[SCAN] CGe3Si3Sn (R3m), Cu_i^×, supercell size: 32 atoms, reference: pure elements (remark: doubtful: it includes the strain energy of another functional's geometry): formation energy = 0.48 eV
[SevenNet-l3i5 (machine-learned potential)] AlInO3 (P6_3/mmc), V_Al^×, supercell size: 30 atoms, reference: pure elements: formation energy = 11.10 eV
[r2SCAN+D3(BJ)] Al2AsGa3Sb4 (Imm2), Ga_Al^× (next to 2 As and 2 Sb), supercell size: 50 atoms, reference: pure elements (remark: doubtful: it includes the strain energy of another functional's geometry): formation energy = 0.18 eV
[PET-OMat-S (machine-learned potential)] Bi3S3SbTe3, V_S^× (next to 5 Bi and 1 Sb) in a sheet, supercell size: 20 atoms, reference: pure elements: formation energy = 1.83 eV
[PET-MAD-S 1.6+D3(BJ) (machine-learned potential)] BiSbSe3 (R3m), neutral Sb-on-Se antisite (next to 3 Sb), under -0.5% of biaxial strain in the (0001) plane, 35-atom cell, from the pure elements: formation energy = 0.85 eV
[PBE] HfO8Si2Zr (I-4m2), V_Si^× (site 1 of 2), supercell size: 36 atoms, reference: pure elements (remark: doubtful: it includes the strain energy of another functional's geometry): formation energy = 14.29 eV
[LDA] B27 SiTi, H_i^×, Si-rich limit, 32-atom supercell (remark: doubtful: it includes the strain energy of another functional's geometry): formation energy = -0.23 eV
[r2SCAN+rVV10] Bi3SSbSeTe4, Sb_Bi^× (next to 1 Se and 5 Te) in a sheet, supercell size: 20 atoms, reference: pure elements (remark: doubtful: it includes the strain energy of another functional's geometry): formation energy = 0.30 eV
[PET-OMAD-S (machine-learned potential)] Ge5SiSn2 (R3m), V_Si^×, supercell size: 32 atoms, reference: pure elements: formation energy = 1.30 eV
[MACE-MPA-0 (machine-learned potential)] Al4LiNa3O8 (C2), V_Al^× (site 1 of 3), supercell size: 32 atoms, reference: pure elements: formation energy = 12.18 eV
[PBE] Be12Ta (C2/m), neutral Ta-on-Be antisite (14-fold site), 26-atom cell, Be-rich (remark: doubtful: it includes the strain energy of another functional's geometry): formation energy = 3.51 eV
[PBE] GeO8Si2Sn (C2), O_i^×, supercell size: 24 atoms, reference: pure elements: formation energy = 1.66 eV
[SCAN] Mg2O12PbS3 (P6_3/m), H_i^×, supercell size: 36 atoms, reference: pure elements (remark: doubtful: it includes the strain energy of another functional's geometry): formation energy = 2.38 eV
[MACE-MPA-0 (machine-learned potential)] chalcopyrite CuGaSe2, Cu_Se^×, supercell size: 32 atoms, reference: pure elements: formation energy = 2.62 eV
[PBEsol] L21 InMnNi2, V_Mn^×, supercell size: 32 atoms, reference: pure elements: formation energy = 1.46 eV
[LDA] BCSc (P6_3/mmc), C_i^×, supercell size: 24 atoms, reference: pure elements (remark: doubtful: it includes the strain energy of another functional's geometry): formation energy = 5.01 eV